RPBE + harmonic transition-state theory on rescaled rev-vdW-DF2 geometries and vibrations run on outward diffusion of S at the Si-terminated NiSi2(111) surface, 2.0 S atoms/nm², from its most stable site up to 2.58 Å deep to that on the surface (remark: not checked against measurements; a host atom moved far off its site; metastable, as a structure with a displaced host atom lies lower; the saddle leads to a state with a displaced host atom) finished: log10 of the rate constant in s⁻¹ (200 °C) = 12.0, log10 of the rate constant in s⁻¹ (300 °C) = 12.2, log10 of the rate constant in s⁻¹ (400 °C) = 12.4
RPBE run on diffusion of the pair of substitutional Cl and a vacancy on Al sites along the Σ11 (113)[1-10] symmetric tilt grain boundary in L12 Al3Sc (remark: not checked against measurements; a lower path may exist) finished: migration barrier (along [1-10]) = 1.64 eV, migration barrier (along [33-2]) = 1.84 eV, migration barrier in the easiest direction minus the bulk's = 0.23 eV, migration barrier in the easiest direction minus the bulk's, plus the segregation energy = -0.62 eV
HSE06 (partly with r2SCAN force constants) + T-matrix and Boltzmann transport run on 3C-CSi (space group F-43m), Sn_C defect, charge state +2, 2 unpaired electrons, free-carrier scattering neglected, defect concentration 1 × 10²⁰ cm⁻³ (remark: the same calculation in r2SCAN missed its lab check on dopants that give free carriers; the defect's scattering is probably a little low; leaves out scattering by the defect's spin or reorientation; may not be converged in the phonon mesh; rough, as its electronic state depends on the k-points) finished: lattice thermal conductivity at 300 K (free paths limited by boundaries to 20 nm) = 26.7 W/(m K), lattice thermal conductivity at 300 K (free paths limited by boundaries to 100 nm) = 51.6 W/(m K), lattice thermal conductivity at 300 K (free paths limited by boundaries to 1000 nm) = 75.2 W/(m K)
HSE06 run on V_O defect in the interface region of a-Y2O3 on a-SiO2, d = 2.7 Å from interface 1 into a-Y2O3, local coordination 4 × Y (remark: one site in one model) finished: net spin moment (charge state +1) = 1 μB, shortest distance across the vacancy, Y-Y (charge state +1) = 3.79 Å, largest Hirshfeld spin of one atom, on Y (charge state +1) = 0.23 μB